Computed values

- β-gallium sesquioxide, Li_{i}–Al_{Ga} center, q = +1, 6-fold coordinated Ga site, host Ga–O bond lengths 1.94–2.07 Å: r2SCAN meta-GGA Bader charge of one Ga atom 3.7 Å from the defect center 1.97 e, Bader charge of one O atom 4.7 Å from the defect center -1.30 e, Bader charge of one O atom 5.2 Å from the defect center -1.30 e
- GaAs (gallium monoarsenide), O_{As}–Mg_{Ga} center, q = 0: r2SCAN meta-GGA mean Bader charge on 2 Ga atoms at 2.5 Å from the defect centre 0.92 e, Bader charge of one As atom 3.1 Å from the defect center -0.90 e, mean Bader charge on 2 As atoms at 3.3 Å from the defect centre -0.89 e, Bader charge of one Ga atom 3.6 Å from the defect center 0.64 e, mean Bader charge on 2 As atoms at 3.8 Å from the defect centre -0.68 e, mean Bader charge on 2 As atoms at 4.0 Å from the defect centre -0.68 e